First-principles data

crystal  system  functional  result
gaseous RhI3  -  PBE0-D3(BJ)  dipole moment 1.09 D; HOMO energy -7.19 eV; computed HOMO-LUMO gap 2.91 eV; zero-point energy 5.4 kJ/mol; standard entropy at 298 K 381 J/(mol K)
gaseous GaHI  name: hydridoiodogallium  ωB97M-V without VV10//ωB97X-D3(BJ)  dipole moment 1.69 D
gaseous ClF2  name: chlorine difluoride  ωB97M-V without VV10//ωB97X-D3(BJ)  dipole moment 0.65 D
gaseous GaH3(py)  name: trihydrido(pyridine)gallium  ωB97M-V without VV10//ωB97X-D3(BJ)  dipole moment 6.66 D
gaseous Pt(CO)3(NH3)  -  PBE0-D3(BJ)  dipole moment 4.84 D; HOMO energy -6.97 eV; computed HOMO-LUMO gap 5.21 eV; zero-point energy 160.2 kJ/mol; standard entropy at 298 K 437 J/(mol K); harmonic wavenumber of the strongest infrared band 2099 cm-1
gaseous Cu2(C10H22N3)2 (C10H22N3 has SMILES CC(C)N=C([N-]C(C)C)NC(C)C)  from the crystal with space group C2/c, 2 formula units per primitive cell  rev-vdW-DF2  dipole moment 1.59 D; mean Cu-N bond length 1.871 Å; mean bridged Cu-Cu distance 2.410 Å
gaseous Ta(NtBu)(NEt2)2  name: (tert-butylimido)bis(diethylamido)tantalum  ωB97M-V without VV10//ωB97X-D3(BJ)  dipole moment 2.72 D
gaseous Ni(PF3)3  -  PBE0-D3(BJ)  dipole moment 0.10 D; HOMO energy -7.69 eV; computed HOMO-LUMO gap 4.84 eV; zero-point energy 82.3 kJ/mol; standard entropy at 298 K 566 J/(mol K); harmonic wavenumber of the strongest infrared band 888 cm-1
aluminum–copper neutral-atom pair in isolation  μ < 0 if Cu is δ−, lowest-energy electronic solution found  scalar-relativistic r²SCAN  dipole moment (0.5 Å apart) 1.49 D; dipole moment (0.6 Å apart) 2.11 D; dipole moment (0.7 Å apart) -0.53 D; dipole moment (0.8 Å apart) 0.49 D; dipole moment (0.9 Å apart) 0.95 D; dipole moment (1 Å apart) 0.86 D
gaseous Ti(NH2)4  -  PBE0-D3(BJ)  dipole moment 0.01 D; HOMO energy -6.88 eV; computed HOMO-LUMO gap 6.18 eV; zero-point energy 259.7 kJ/mol; standard entropy at 298 K 388 J/(mol K); harmonic wavenumber of the strongest infrared band 721 cm-1
gaseous Si(NMe2)  -  PBE0-D3(BJ)  dipole moment 2.33 D; HOMO energy -4.52 eV; computed HOMO-LUMO gap 2.93 eV; zero-point energy 216.7 kJ/mol; standard entropy at 298 K 303 J/(mol K); harmonic wavenumber of the strongest infrared band 3010 cm-1
gaseous HfCl3(NiPr2)  -  PBE0-D3(BJ)  dipole moment 3.96 D; HOMO energy -7.14 eV; computed HOMO-LUMO gap 5.81 eV; zero-point energy 520.4 kJ/mol; standard entropy at 298 K 540 J/(mol K); harmonic wavenumber of the strongest infrared band 1232 cm-1
gaseous AlH2(OiPr)  -  PBE0-D3(BJ)  dipole moment 0.94 D; HOMO energy -8.03 eV; computed HOMO-LUMO gap 6.99 eV; zero-point energy 293.1 kJ/mol; standard entropy at 298 K 351 J/(mol K); harmonic wavenumber of the strongest infrared band 776 cm-1
copper–iodine neutral-atom pair in isolation  μ < 0 if I is δ−, lowest-energy electronic solution found  scalar-relativistic r²SCAN  dipole moment (0.7 Å apart) -1.76 D; dipole moment (0.8 Å apart) -0.28 D; dipole moment (0.9 Å apart) 0.97 D; dipole moment (1 Å apart) 0.79 D; dipole moment (1.1 Å apart) 0.03 D; dipole moment (1.2 Å apart) -0.80 D
gaseous In(SiMe3)3  -  PBE0-D3(BJ)  dipole moment 0.06 D; HOMO energy -5.82 eV; computed HOMO-LUMO gap 3.86 eV; zero-point energy 874.3 kJ/mol; standard entropy at 298 K 746 J/(mol K); harmonic wavenumber of the strongest infrared band 848 cm-1
gaseous AlH2(CH3O)  -  ωB97X-D3(BJ)  dipole moment 1.04 D
gaseous GaF3(thf)  thf: tetrahydrofuran  PBE0-D3(BJ)  dipole moment 7.16 D; HOMO energy -9.35 eV; computed HOMO-LUMO gap 8.66 eV; zero-point energy 330.8 kJ/mol; standard entropy at 298 K 441 J/(mol K); harmonic wavenumber of the strongest infrared band 692 cm-1
gaseous Mo(OMe)6  -  PBE0-D3(BJ)  dipole moment 0.18 D; HOMO energy -7.44 eV; computed HOMO-LUMO gap 5.15 eV; zero-point energy 663.2 kJ/mol; standard entropy at 298 K 598 J/(mol K); harmonic wavenumber of the strongest infrared band 582 cm-1
gaseous Te(nPr)Cl  -  PBE0-D3(BJ)  dipole moment 2.57 D; HOMO energy -6.14 eV; computed HOMO-LUMO gap 3.98 eV; zero-point energy 249.2 kJ/mol; standard entropy at 298 K 373 J/(mol K); harmonic wavenumber of the strongest infrared band 3130 cm-1
molybdenum–xenon neutral-atom pair in isolation  μ < 0 if Xe is δ−, lowest-energy electronic solution found  scalar-relativistic r²SCAN  dipole moment (1.4 Å apart) 0.02 D; dipole moment (1.5 Å apart) -0.59 D; dipole moment (1.6 Å apart) -0.64 D; dipole moment (1.8 Å apart) -0.43 D; dipole moment (2 Å apart) 0.02 D; dipole moment (2.2 Å apart) 3.81 D
gaseous [BeF2]2  -  PBE0-D3(BJ)  dipole moment 0.01 D; HOMO energy -11.49 eV; computed HOMO-LUMO gap 10.56 eV; zero-point energy 41.8 kJ/mol; standard entropy at 298 K 315 J/(mol K); harmonic wavenumber of the strongest infrared band 1282 cm-1
gaseous IrCp(C2H4)(CO)  -  PBE0-D3(BJ)  dipole moment 3.00 D; HOMO energy -5.97 eV; computed HOMO-LUMO gap 5.65 eV; zero-point energy 389.1 kJ/mol; standard entropy at 298 K 415 J/(mol K); harmonic wavenumber of the strongest infrared band 2078 cm-1
carbon–aluminum neutral-atom pair in isolation  μ < 0 if Al is δ−, lowest-energy electronic solution found  scalar-relativistic r²SCAN  dipole moment (0.3 Å apart) -2.00 D; dipole moment (0.35 Å apart) 0.94 D; dipole moment (0.4 Å apart) 1.44 D; dipole moment (0.45 Å apart) 1.76 D; dipole moment (0.5 Å apart) 1.93 D; dipole moment (0.6 Å apart) 2.08 D
lithium–magnesium neutral-atom pair in isolation  μ < 0 if Mg is δ−, lowest-energy electronic solution found  scalar-relativistic r²SCAN  dipole moment (2 Å apart) -1.70 D; dipole moment (2.2 Å apart) -0.94 D; dipole moment (2.4 Å apart) -1.19 D; dipole moment (2.6 Å apart) -1.32 D